Computed values

zinc-blende GaAs (space group F-43m), Be on Ga's site next to a vacancy of As, charge -1, spin 1/2, about Cs symmetry, nucleus: Ga with 4 As at 2.45 to 2.46 Å, 4.13 Å from the atom with the most spin, mean of 2 alike by DD-PBE0 on HSE06 geometries (remark: this charge is never the stable one; the isotropic part lacks core polarization) -> ⁶⁹Ga isotropic hyperfine coupling 157 MHz, anisotropic part (A∥ − a_iso)/2 of the ⁶⁹Ga hyperfine interaction 5.68 MHz
α-Al2O3(0001) chlorinated to 5.1 terminal Cl and 5.1 bridging OH per nm², Si atom (in SiH3; bonded to 3 H, and to 3 O of the surface) of the adsorbed product of the step O-H* + SiH3(NiPr2) → O-SiH3* + HNiPr2, areal coverage of 0.73 per square nanometer by PBEsol ΔSCF on r2SCAN+rVV10 geometries (remark: not checked against measurements; the product may have lower forms) -> Si 2p3/2 core-level shift (CLS) referenced to Si coordinated by 3 H and N in gas-phase SiH3(NiPr2) 1.72 eV
amorphous Si40C44H60 (SiC:H, [H] = 42 at.%), reaction Si-C + CH3OH → Si-OCH3 + H-C of one molecule with one Si-C bond, at one Si–C bond, 1.91 Å long, picked to give a low transition state, the attacked Si bound to 1 H and 3 C and the leaving C bound to 1 H and 3 Si at 101°, 103° and 131° to the bond by PBE0-D3(BJ) on r2SCAN+rVV10 geometries (remark: not checked against measurements; the glass is a bond-switching model) -> energy of the pre-reaction complex relative to the gas-phase molecule and the bare glass 0.20 eV
CH2C(CH2)NC(CH2)N adsorbed on Ni/Si-terminated NiSi(010) (axes b < a < c) by optB88-vdW//rev-vdW-DF2 (remark: the same calculation in rev-vdW-DF2 missed its lab check; the surface itself rearranges) -> formation energy w.r.t. CH4(g) + NH3(g) + H2(g) 4.63 eV
clean Au(111) surface, band of the skeletal bend at N bonded to two Au and two C (mixed with the rock of CH3 bonded to N; the higher in wavenumber of 2 such; one mode per cell) at the reacting site after the step SiMe3(NMe2) → SiMe3* + NMe2*, slab model with a cell area of 1.2 nm² by PBEsol (remark: not checked against measurements; the real surface's full reconstruction is left out; the product may have lower forms) -> IR band intensity per simulation cell (electric field along the surface normal) 0.2 km/mol
clean Mo(110) surface, gain peak (mostly the symmetric C-H stretch of CH3 bonded to Pt) in the infrared difference spectrum (after less before, reacting groups only, field normal to the surface, 20 cm-1 line width) of the step Pt(MeCp)Me3 → Pt(MeCp)Me2* + Me*, slab model with a cell area of 1.1 nm² by r2SCAN+rVV10 (remark: not checked against measurements; other bonds also changed, which the equation doesn't show; the product may have lower forms) -> IR band strength gained per cell, quoted for a single line with the same peak height 28 km/mol
amorphous 4:1:1 indium-gallium-zinc oxide, In atom (bonded to 5 O; 3.75 Å from the defect) at an O vacancy (charge 0; the missing O was bonded to 4 In; nearest metals In at 2.0 Å, In at 2.1 Å, In at 2.5 Å, In at 2.7 Å and Ga at 3.4 Å) by r2SCAN (remark: not checked against measurements; a learned potential made the glass; with the core hole its sign may differ) -> initial-state ΔBE(In 1s) vs. the In mean in the defect-free film -0.26 eV, ΔEB(In 1s, initial state) with respect to the same site in the defect-free cell 0.20 eV
amorphous indium gallium oxide (3:1 In:Ga) with one O replaced by F, O site originally coordinated by Ga (1.85 Å) and three In (2.17, 2.31 and 2.32 Å) by HSE06 (relaxed in HSE06) (remark: a learned potential made the glass; not checked against measurements; one site in one model) -> Fermi level, counted upwards from the conduction band minimum, at which the ion takes two electrons and parts into a neutral O vacancy and a distant ion (charge +1) 0.88 eV
h-BN (space group P6_3/mmc, No. 194), beryllium–nitrogen defect pair (Be_B–N_B), at the measured lattice, charge 0, spin 1/2, about Cs symmetry, nucleus: B with 3 N at 1.43 to 1.48 Å, 2.47 Å from the atom with the most spin by HSE06 (remark: in a test radical the isotropic part was over 25% off the all-electron value) -> isotropic component of the boron-11 hyperfine interaction -3.05 MHz, A_dip(¹¹B) (A∥ = A_iso + 2A_dip) 0.70 MHz
reaction Rh(acac)(cod)* + O* → Rh(cyclo[CCH2CH2CHCHCH2CH2CH])(acac)* + OH* on Rh(211), acac: acetylacetonate, cod: 1,5-cyclooctadiene by optB88-vdW//rev-vdW-DF2 (remark: this method puts whole depositions too far uphill; an adsorbate's ring lies on the surface, and has nearly left its metal) -> ΔE of reaction with adsorbates at infinite separation -0.46 eV
amorphous 3:1:2 indium-gallium-zinc oxide, O atom (of a hydroxyl; neighbours In at 2.25 Å (which has 5 O), In at 2.27 Å (5 O), In at 2.51 Å (7 O); H at 0.979 Å; 0.98 Å from the defect) at interstitial H (charge +1; as a hydroxyl; nearest metals Zn at 2.5 Å, In at 2.5 Å, In at 2.8 Å, In at 2.9 Å and Ga at 2.9 Å) by LAK ΔSCF on r2SCAN geometries (remark: a learned potential made the glass; without the cell's charged background, about 0.2 eV higher per unit of positive charge) -> core-electron binding energy shift ΔCEBE of O 1s from the O mean in the defect-free film 1.63 eV
HCOOH* → HCOO* + H* on Ru(10-15) at a p-cymene precoverage of 0.6 nm⁻², 1.69 nm² cell, cymene: p-cymene by r2SCAN+rVV10//rev-vdW-DF2 (remark: the same calculation in rev-vdW-DF2 missed its lab check on clean surfaces' barriers; the search may have missed a lower arrangement of the layer; the clean surface's value is doubtful; the clean surface's cell may differ in width) -> change in apparent activation energy relative to the clean surface, both measured from the gas phase -0.07 eV
AlN, layered hexagonal, buckling suppressed by constraint, cation-site dopants Mg (8.33%) and Hf (8.33%), +1% biaxial strain relative to the wurtzite phase's (0001) plane, one Al40Mg4Hf4N48 SQS cell by r2SCAN+rVV10 (remark: not checked against measurements) -> energy difference from the wurtzite film, E − E_film(wurtzite) 254.6 meV per formula unit
the reaction HCOOH* → HCOO* + H* on Ir(211) precovered with 1.6 (EtCp) per nm², 1.82 nm² cell by r2SCAN+rVV10//rev-vdW-DF2 (remark: not checked against measurements) -> ΔE of reaction with adsorbates at infinite separation -1.38 eV
an As dangling bond (backed by two Ga) near the interface of Al2O3 on As-terminated GaAs(001), 0.7 Å into the GaAs from interface 1, the upper As-terminated (001) face of GaAs against Al2O3, total charge -1, reaction: As-H + H in a bond of the channel → bare As + H2 by r2SCAN (remark: one path at one site in one model; the bonds that change differ from those named; the H2 is bound to the site; an end point may not be fully relaxed; the path dips below its end; not checked against measurements) -> energy of reaction (final minus initial state) 1.08 eV
WC (space group P-6m2, No. 187), freestanding (0001) thin film (t = 0.71 nm), 5 atomic planes, W termination on each side, ordered H adsorption on the top surface at 6.8 atoms nm⁻² by PBEsol on rescaled r2SCAN geometries (remark: this method missed its lab check on elements' work functions) -> work function Φ averaged over both faces 4.66 eV
NbB2 (space group P6/mmm, No. 191), silicon diffusing interstitially by r2SCAN -> Si magnetic moment in the lowest-energy configuration 0 μ_B, defect-induced volume change upon relaxation, lowest-energy state 19.2 Å³, nearest silicon-boron separation in the lowest-energy state 1.95 angstrom
amorphous 3:2:1 indium-gallium-zinc oxide, O atom (bonded to 3 In and 1 Zn; 2.90 Å from the defect) at an O vacancy holding one H (charge -1; as H on metal; the missing O was bonded to 2 In and 1 Ga; nearest metals Ga at 1.9 Å, In at 2.3 Å, In at 2.3 Å, In at 3.3 Å and In at 3.5 Å) by r2SCAN (remark: such values missed their lab check; a learned potential made the glass; it may ionize in a larger cell; metals trap two of the electrons, and in HSE06 such forms are almost never as stable as charge +1) -> C_Q(¹⁷O) -3.42 MHz, asymmetry ηQ of the quadrupole coupling tensor 0.85
TaC (space group Fm-3m, No. 225), freestanding (111) thin film (t = 1.16 nm), 9 atomic planes, top and bottom surfaces terminated by tantalum by RPBE on rescaled r2SCAN geometries (remark: this method missed its lab check on elements' work functions) -> work function Φ 4.59 eV
zb-AlN:Be,Ti with Be on 12.5% and Ti on 12.5% of cation sites, unstressed, disorder represented by a single Al36Be6Ti6N48 quasirandom cell by r2SCAN+rVV10 (remark: not checked against measurements) -> a 4.353 angstrom
supported Al_5 cluster on NH2- and NH-covered β-Si3N4(10-10) (4.5 and 4.5 per nm², respectively), no chemical reaction with the support by r2SCAN+rVV10 (remark: this method missed its lab check; the flat form isn't level) -> heaped or upright minus flat-lying energy difference -0.31 eV
H-passivated Ge(001)-(2×1), neutral Te atom on Ge's site, 1.28 nm² simulation cell by RPBE//r2SCAN+rVV10 (remark: r2SCAN+rVV10 missed its lab check) -> segregation energy from the ninth to the second atomic layer, negative if favourable -0.44 eV, ΔE(9→3) between dimer rows, negative when favorable -0.25 eV, segregation energy to the 4th atomic layer from the 9th, between the dimer rows (negative = energetically favored) -0.21 eV, segregation energy from layer 9 to layer 4 (beneath a dimer row), negative if favorable 0.09 eV, segregation energy from the ninth to the sixth atomic layer, negative if favourable -0.02 eV, segregation energy from the ninth atomic layer to the top atomic layer, with that site's H released to the gas as ½ H2, negative if favourable -1.76 eV
W_Cu at the Al-terminated θ-CuAl2(001)/N-terminated WC-type TaN(0001) coincidence interface, solute coverage 1 atom per 1.08 nm², 3:15 coincidence cell, 15° rotation, TaN strained 0.1% and -3.7% by r2SCAN (remark: this method missed its lab check; an idealized interface, with no sites tried inside the TaN; the fracture surfaces are metastable; a lower, rearranged form isn't counted; may depend strongly on the coverage; the conductor would break within itself first) -> ΔW_sep per solute atom (Rice-Wang), solute on the CuAl2 fracture surface, negative for embrittlement -0.41 eV, change in work of separation per unit area, solute on the CuAl2 fracture surface -0.06 J/m2
Si2N2O (space group Cmc2_1, No. 36), carbon–nitrogen defect pair (C_N–N_O), charge +1, spin 1/2, about C1 symmetry, nucleus: N with 1 C at 1.48 Å and 2 Si at 1.71 to 1.87 Å, part of the defect and with the most spin by r2SCAN on HSE06 geometries -> ¹⁴N quadrupole coupling constant e²qQ/h -3.21 MHz, integrated spin magnetization in the atom's Voronoi volume 0.433 electrons
the reaction Si2Cl6* → 2 SiCl3* on Co/Si-terminated CoSi(100) precovered with 1.3 iPr-amd per nm², 1.56 nm² cell, iPr-amd: N,N'-diisopropylacetamidinate by rev-vdW-DF2 (remark: this method missed its lab check on clean surfaces' barriers; only an estimate, as no saddle converged) -> activation energy from the adsorbed reactant 0.46 eV, ETS − E(gas-phase reactant) -0.90 eV
reaction cyclo[C(CHC)CCHCHCH]* → cyclo[CCCHCHCH]* + CHC* on Al-terminated Ni2Al3(10-11) by r2SCAN+rVV10//rev-vdW-DF2 (remark: not checked against measurements) -> ΔE of reaction with adsorbates at infinite separation 0.02 eV
wurtzite AlN with Li on 4.17% of the cation sites and Hf on 8.33% of the cation sites, stress-free, one quasi-random Al42Hf4Li2N48 cell, uniform polarization reversal through the layered hexagonal structure by PBEsol (remark: the same calculation in r2SCAN+rVV10 missed its lab check; real films switch at far lower fields) -> intrinsic coercive field from the maximum slope of the switching path, forward 18.7 MV/cm, intrinsic coercive field from the maximum slope of the switching path, backward 18.5 MV/cm
2H-WSe2 (space group P63/mmc), N on Se's site, 2H polytype, at the measured lattice, charge 0, C3v symmetry, local vibrational mode: the highest of 3 by r2SCAN -> harmonic ¹⁴N → ¹⁵N isotope shift for the defect N atom -18.8 1/cm
GaMe3 adsorbed on bare anatase TiO2(001), undissociated, 0.78 molecules/nm² by RPBE-D3//r2SCAN+rVV10 (remark: not checked against measurements; partly dissociated, with a bond stretched by over 18%; the real surface's reconstruction is left out; the surface is metastable, as it has a lower form; a bond of the surface opens) -> adsorption energy E_ads (negative = exothermic) -1.45 eV
N on O's site with added H near the interface of amorphous Al2O3 on amorphous In3GaZn2O8, 6.9 Å into the amorphous In3GaZn2O8 from interface 1 by HISS (remark: one site in one model; includes a wider rearrangement of the stack; an unsure charge correction; its depth differs with its charge; the same calculation in HSE06 missed its lab check) -> ε(+6/+5) − E_VBM, a-In3GaZn2O8 1.98 eV, ε(+5/0) − E_VBM, a-In3GaZn2O8 2.14 eV
gas-phase silylation Cu(dmap)2 + SiHCl3 → Cu(SiCl3)(dmap) + Hdmap, Hdmap: 1-dimethylamino-2-propanol, dmap: 1-dimethylamino-2-propoxide by ωB97M-V//ωB97X-D3(BJ) -> Eckart tunneling correction factor for the highest transition state at 100 °C 1, Eckart tunneling correction factor for the highest transition state at 200 °C 1, Eckart tunneling correction factor for the highest transition state at 300 °C 1, Eckart tunneling correction factor for the highest transition state at 400 °C 1
gaseous As(NH2)(OtBu)2, name: aminobis(tert-butoxy)arsine by ωB97M-V//ωB97X-D3(BJ) -> O(2p) character of the hole left by vertical ionisation 46 %, As(4p) character of the hole left by vertical ionisation 21 %, As(4s) character of the hole left by vertical ionisation 12 %, C(2p) character of the hole left by vertical ionisation 9 %, N(2p) character of the hole left by vertical ionisation 5 %, hole-orbital RMS radius (vertical ionisation) 2.0 angstrom